First-principles data

| formula | symmetry | method | E_f [eV per atom] |
|---|---|---|---|
| Th2ZnSb2N2 | P-4m2 | r2SCAN | -1.20 |
| NiHf2Te2 | R3m | r2SCAN+rVV10 | -0.44 |